{"compound": "AgCu₂I₄", "space_group": "P4̄2m, no. 111", "system": "neutral native iodine interstitial, 28-atom simulation cell, with respect to the elemental phases", "method": "DFT (PBEsol)", "ΔEf [eV]": 0.81}
{"compound": "MgCdS2", "space_group": "Cm", "system": "(010) surface, 10.2 Å film", "method": "hybrid DFT (HSE06)", "surface energy γ [J/m2]": 0.51}
{"compound": "Ge₃S₂I₂", "space_group": "C2/m, no. 12", "system": "two-dimensional (2D) nanosheet, 1 monolayer", "method": "r²SCAN+rVV10", "remark": "doubtful", "harmonic average of the effective mass of holes over crystal directions [m₀]": 0.124}
{"compound": "GdPdBi", "space_group": "F4̄3m, no. 216", "method": "PBEsol+SOC", "net magnetic moment μ [μB/atom]": 2.32}
{"compound": "CrZrTaC₃", "space_group": "Imm2, no. 44", "method": "DFT (PBEsol)", "a [angstrom]": 3.141, "cell parameter along the b axis [angstrom]": 4.472, "c-axis length [angstrom]": 9.240}
{"compound": "Pt₃TeS₂Se₃", "space_group": "Cm, no. 8", "system": "two-dimensional (2D) nanosheet, layer count 2", "method": "rVV10", "remark": "doubtful", "ionisation energy [eV]": 4.96}
{"compound": "wolframite-type InVO₄", "space_group": "P2/c, no. 13", "system": "mercury on the indium site, 1 out of 4", "method": "hybrid DFT (HSE06)", "remark": "doubtful: a hybrid seldom loses a moment, so this one has probably kept a false state from its start", "calculated largest eigenvalue gap in the neighborhood of the Fermi level [eV]": 2.437, "calculated gap between the highest occupied and lowest unoccupied levels [eV]": 0.000, "total spin magnetic moment of the cell [Bohr magnetons]": 0.000, "max. atomic spin moment ms [Bohr magnetons]": 0.000}
{"compound": "CeCuAl", "space_group": "P6̄2m, no. 189", "method": "PBEsol+SOC", "average DOS within approximately ±0.2 eV of the Fermi level [states/eV per atom]": 2.654, "max. atomic spin moment ms [Bohr magnetons]": 0.333, "largest orbital moment magnitude on any atom [Bohr magnetons]": 0.240}
{"compound": "Sc₂Ti₂Sn₂N (001) surface", "space_group": "I4/mmm, no. 139", "system": "film 7.4 angstroms in thickness", "method": "DFT (PBEsol)", "work function φ [eV]": 3.72}
{"compound": "Au₈Ag₃Ga₂ (110) surface", "space_group": "Cmmm, no. 65", "system": "film 7.0 angstroms in thickness", "method": "DFT (r2SCAN)", "mean NN distance [angstrom]": 2.633, "vertical distance between the film's topmost and bottommost nuclei [angstrom]": 5.397, "smallest interatomic separation [angstrom]": 2.489}
{"compound": "Ca₂Pd₂Ge", "space_group": "C2/c, no. 15", "method": "DFT (r2SCAN)", "a [angstrom]": 9.709, "cell parameter along the b axis [angstrom]": 5.618, "c-axis length [angstrom]": 7.954, "mass density [g/cm^3]": 5.733, "mean NN distance [angstrom]": 2.732, "conventional-cell β [deg]": 102.5}
{"compound": "LiAgC₂ (112̄0) surface", "space_group": "P6̄m2, no. 187", "system": "film 3.8 angstroms in thickness", "method": "DFT (r2SCAN)", "electron affinity [eV]": 3.48}
{"compound": "RbAgZnS₂", "space_group": "Cmme, no. 67", "system": "neutral sulfur-on-silver antisite defect, 40-atom simulation cell, with respect to the elemental phases", "method": "r²SCAN+D4", "ΔEf [eV]": 1.03}
{"compound": "CuTa2O6", "space_group": "P-1", "system": "(100) surface, 3.6 Å film", "method": "hybrid DFT (HSE06)", "remark": "not the ground state", "surface energy γ [J/m2]": 0.67}
{"compound": "InGaTe (112̄0) surface", "space_group": "P3m1, no. 156", "system": "film 8.3 angstroms in thickness", "method": "DFT (LDA)", "average DOS within approximately ±0.2 eV of the Fermi level [states/eV per atom]": 0.225}
{"compound": "Sc₆IrAg₅ (010) surface", "space_group": "Cmmm, no. 65", "system": "film 21.4 angstroms in thickness", "method": "hybrid DFT (HSE06)", "calculated bandgap [eV]": 0.00}
{"compound": "Fr₃As", "space_group": "P6₃/mmc, no. 194", "method": "PET-MAD-S 1.6 (machine-learned potential)", "atomic volume [A^3/atom]": 53.1}
{"compound": "ScTi2Ru3", "space_group": "P4/mmm", "system": "(110) surface, 8.7 Å film", "method": "r²SCAN+SOC", "work function φ [eV]": 4.37}
{"compound": "RhNiCu2", "space_group": "I-4m2", "system": "Ir substituting for Rh, 1 in 8", "method": "DFT (PBEsol)", "average DOS within approximately ±0.4 eV of the Fermi level [states/eV per atom]": 1.152, "spin polarization near the Fermi level [%]": -25.25, "total spin magnetic moment of the cell [Bohr magnetons]": 8.666, "max. atomic spin moment ms [Bohr magnetons]": 0.561}
{"compound": "W₂Mo₇Pt₃", "space_group": "Pm, no. 6", "system": "hafnium on the molybdenum site (site 3 of 4), 1 out of 14", "method": "TM", "average DOS within approximately ±0.4 eV of the Fermi level [states/eV per atom]": 0.848}
{"compound": "Sc3Pt7Si4", "space_group": "P-1", "system": "neutral Si-on-Pt antisite (next to 4 Si), 28-atom cell, from the pure elements", "method": "DFT (PBEsol)", "ΔEf [eV]": 2.05}
{"compound": "YIr₂", "space_group": "P6₃/mmc, no. 194", "system": "tantalum on the yttrium site, x_Ta = 8.33%", "method": "DFT (r2SCAN)", "average DOS within approximately ±0.4 eV of the Fermi level [states/eV per atom]": 0.626}
{"compound": "BaSrPBr", "space_group": "R3m", "system": "(11-20) surface, 4.5 Å film", "method": "hybrid DFT (HSE06)", "mean NN distance [angstrom]": 2.924, "vertical distance between the film's topmost and bottommost nuclei [angstrom]": 2.212, "smallest interatomic separation [angstrom]": 2.843}
{"compound": "Mg₃ZnAl (110) surface", "space_group": "C2/m, no. 12", "system": "film 8.3 angstroms in thickness", "method": "hybrid DFT (HSE06)", "remark": "doubtful: it includes the strain energy of another functional's geometry", "surface energy γ [J/m2]": 0.73}
{"compound": "SmZn₂Al₂ (100) surface", "space_group": "I4/mmm, no. 139", "system": "film 6.2 angstroms in thickness", "method": "DFT (PBEsol)", "remark": "not the ground state", "surface energy γ [J/m2]": 1.29}
{"compound": "Ta3Nb3Pt2", "space_group": "R32", "method": "r²SCAN+SOC", "average DOS within approximately ±0.2 eV of the Fermi level [states/eV per atom]": 1.036}
{"compound": "Y3Ru3Ga8", "space_group": "C2/m", "method": "HSEsol", "average DOS within approximately ±0.4 eV of the Fermi level [states/eV per atom]": 0.394}
{"compound": "KNaNbOF₅ (100) surface", "space_group": "P4/nmm, no. 129", "system": "film 11.9 angstroms in thickness", "method": "SevenNet-l3i5 (machine-learned potential)", "surface energy γ [J/m2]": 0.26}
{"compound": "Sr₂ZnTeO₆", "space_group": "C2/m, no. 12", "system": "silver on the zinc site, 1 out of 4", "method": "r²SCAN+rVV10", "total spin magnetic moment of the cell [Bohr magnetons]": 1, "max. atomic spin moment ms [Bohr magnetons]": 0.489}
{"compound": "RuCoNiAl", "system": "(100) film, about 7 Å thick, with Ti for the outermost Al", "method": "DFT (r2SCAN)", "calculated bandgap [eV]": 0.00}
{"compound": "Mg₃Zr₄", "system": "(101) slab, thickness ≈ 9 Å, indexed as {771} in the underlying cubic cell", "method": "vdW-DF3-opt2", "average DOS within approximately ±0.2 eV of the Fermi level [states/eV per atom]": 1.113}
{"compound": "Mg₄Hf₄Cu₃AgIn₄", "space_group": "P4̄3m, no. 215", "method": "DFT (r2SCAN)", "remark": "doubtful", "average DOS within approximately ±0.4 eV of the Fermi level [states/eV per atom]": 0.394}